* gaseous SiMe(OH), name: hydroxo(methyl)silicon: ωB97M-V//ωB97X-D3(BJ) (remark: more diffuse functions might bind the anion more; the ion is at best metastable) Si 3p AO contribution to the excess-electron MO (optimized anion) 84 %, O 2p AO contribution to the excess-electron MO (optimized anion) 7 %, weight of the relaxed anion's excess-electron orbital outside the span of the occupied free-atom shells 6 %, √⟨r²⟩ of the excess-electron orbital at the anion's equilibrium structure 2.3 Å
* unpassivated silicon (100) in the p(2×2) tilted-dimer structure, C atom (in C5H7O; bonded to 3 H and C; one of 2 alike) of reacted acetylacetone (enol) (split into C5H7O (on Si) and OH (on Si)), coverage 0.85 per nm²: r²SCAN on r²SCAN+rVV10 geometries (remark: other products may be lower) Bader atomic charge q(C) in the electronic ground state -0.01 e, full span of initial-state C 1s XPS shifts within the set of like atoms (highest − lowest) 0.09 eV
* nitrided SiO2 on (110) silicon, O atom (bonded to 2 Si at 1.60 to 1.66 Å with an angle of 158°; 3.2 Å from the defect's centre; 0.7 Å into the amorphous SiO2 from the interface) at a Si dangling bond (backed by three Si, a centre of the Pb family) (charge -1; 0.4 Å into the Si from the interface) in a stack: r²SCAN ΔSCF on HSE06 geometries (remark: atoms' shifts narrowly missed their lab check; one small model of the interface) O 1s BE shift (reference: mean peak position inside the amorphous SiO2, defect absent) -1.45 eV
* H atom transfer from adsorbed TaHBr4 to the Al-terminated Al3Ta(110) surface, leaving TaBr4*: harmonic transition-state theory on r²SCAN+rVV10//rev-vdW-DF2 (remark: the same calculation in rev-vdW-DF2 missed its lab check on barriers) log10(k_1/s⁻¹), forward step, T = 200 °C 7.5, log10(k_1/s⁻¹), forward step, T = 300 °C 8.5, log10(k_1/s⁻¹), forward step, T = 400 °C 9.1, log10(k_rev/s⁻¹) at 300 °C, per site at unit coverages 8.5
* gas-phase dissociative electron attachment e⁻ + BiPh2 → BiPh⁻ + Ph: r²SCAN-D4//ωB97X-D3(BJ) (remark: not checked against measurements) thermodynamic threshold (T = 0 K) 0.79 eV
* ionization equilibrium [CeF4(H2O)2]⁻ ⇌ H⁺ + [CeF4(OH)(H2O)]²⁻ in water: ωB97M-V/SMD//B3LYP-D4 with no outer waters and a literature proton hydration energy (remark: this method missed its lab check; the method's mean absolute error on like measurements is 4.1 log units) acid dissociation constant (pKa) at 25 °C 14.8, standard reaction free energy ΔG° at 25 °C 84.5 kJ/mol
* polar orthorhombic (Pca21) ZrO2 with Gd on 12.5% of the cation sites and Nb on 12.5% of the cation sites, stress-free, one quasi-random Zr24Gd4Nb4O64 cell, uniform polarization reversal through the tetragonal structure: HSE06 on r²SCAN+rVV10 geometries (remark: 4f levels left out) calculated bandgap (at the transition state) 4.74 eV
* 5-layer stack of BN in Ab Bc Cb Bc Cb stacking, sites lettered from the bottom, anions in capitals: DFT-LDA (remark: not checked against measurements) mean on-site electrostatic potential of layer 2 with respect to that of layer 1 (layers labeled from the bottom) 161.2 mV, mean on-site electrostatic potential of layer 3 with respect to that of layer 2 (layers labeled from the bottom) 4.5 mV, mean on-site electrostatic potential of layer 4 with respect to that of layer 3 (layers labeled from the bottom) 0.1 mV, mean on-site electrostatic potential of layer 5 with respect to that of layer 4 (layers labeled from the bottom) -17.1 mV
* β-Si3N4, substitutional Mg on the Si site, charge 0, Cs symmetry, local vibrational mode: the highest of 6, mostly of atoms other than the defect's Mg: RPBE at r²SCAN's lattice (remark: may lie within the host's longitudinal optical band) ν_harm 1163 cm^-1
* near-interface oxygen vacancy at SiO2/4H-SiC(11-20), 3.9 Å into the amorphous SiO2 from interface 1, at a site bonded to 2 Si, Fermi level at the VBM of 4H-SiC, against O2 molecules: HISS (remark: one site in one model; not converged with the cell's size; not checked against measurements) ΔE_f, charge state +2 6.11 eV
* non-crystalline In–Ga–Zn oxide with [In]:[Ga]:[Zn] = 1:3:6, Zn atom (bonded to 3 O; 2.72 Å from the defect) at an O vacancy (charge +2; the missing O was bonded to 4 Zn; nearest metals Zn at 2.2 Å, Zn at 2.3 Å, Zn at 2.5 Å, Zn at 2.6 Å and Zn at 2.7 Å): HSE06 on r²SCAN geometries (remark: such values missed their lab check; a learned potential made the glass) ⁶⁷Zn C_Q 51.1 MHz
* gaseous MnCl(CO)5: PBE0-D3(BJ) distance from the central Mn to the ligand Cl atom 2.352 Å, closest Mn-C separation between the central atom and its ligands 1.799 Å, longest Mn-C bond length, centre to ligand 1.858 Å, IAO atomic charge at the Mn centre 0.48 e, QTAIM charge on the central Mn 1.06 e
* CH2CH2OH adsorbed on (0001)-oriented Ru precovered with ethylbenzene at 1.3 × 10¹⁴ molecules/cm², 1.59 nm² cell, PhEt: ethylbenzene: optB88-vdW//rev-vdW-DF2 (remark: the same calculation in rev-vdW-DF2 missed its lab check on clean surfaces; the clean surface's cell may differ in width) weakening of adsorption relative to the clean surface (positive if weaker) 0.17 eV
* InGaZnO4 (amorphous, quench rate = 270 K/ps), O atom (bonded to 3 In and 1 Zn; 3.06 Å from the defect) at an O vacancy (charge 0; the missing O was bonded to 1 In, 1 Ga and 1 Zn; nearest metals Zn at 1.3 Å, Ga at 2.0 Å, In at 2.4 Å, Ga at 3.2 Å and Ga at 3.5 Å): r2SCAN meta-GGA (remark: such values missed their lab check; a learned potential made the glass) C_Q(¹⁷O) 2.00 MHz, electric-field-gradient (EFG) asymmetry η 0.73
* the aqueous oxidation of the Si-As bond of Si(OH)3-AsH2 (a cluster model of arsenic-doped silicon) by H2O2, 3 further explicit waters, etchant at 1 mol/L, multistep oxidation: ωB97M-V/C-PCM//B3LYP-D4 (remark: this method missed its lab check; the change with temperature is unreliable) log₁₀(k_TST/s⁻¹) per bond (80 °C, [etchant] = 1 M) -2.3
* one Ir atom on suspended single-layer 1H-WS2 with two vertically aligned S vacancies, one per face: rev-vdW-DF2 on r²SCAN+rVV10 geometries (remark: not checked against measurements; leaving the opening costs more) permeation barrier across the sheet, referenced to the landing site 2.34 eV